DFT results

Crystal; Symmetry; Case; Method; Remark; Lowest optical phonon at the zone centre (negative if imaginary) [cm⁻¹]
N2 Sn1 Zn1; R3m; in the ZnGeN2 lattice; PET-OMAD-S (machine-learned potential); -; 57.15
Cd1 Hg1 S2; P3m1; (10-10) plane strained biaxially by -2.4%; PBEsol; -; 28.17
hcp Ag; -; uniaxial [0001] strain of +1%; PET-OMAD-S (machine-learned potential); -; 75.04
PbSi3; P-4m2; -; PBEsol; -; 71.72
CuBr2; P-3m1; -; vdW-DF; -; 50.24
Cu2 Ni1 Pt1; C2/m; -; EAM (force field); -; 97.18
Hf2 O8 Ti1 Zr1; C222; (001) plane strained biaxially by +1%; r2SCAN; -; 102.2
S1 Zn1; P6222; -; Stillinger-Weber (force field); doubtful: it relaxed to a cell whose proportions differ from the given one's by over 8%; 95.26
Al4 P1 Sb3; P-4m2; -; PBEsol; -; 54.37
Al1 N2 Y1; P4/mmm; -; PBEsol; -; -310.5
CdZnSe2; P3m1; at 4 GPa; PET-MAD-S 1.6 (machine-learned potential); -; 35.15
C2 N3 Nb4 Zr1; R3m; -; PET-MAD-S 1.6 (machine-learned potential); -; 88.28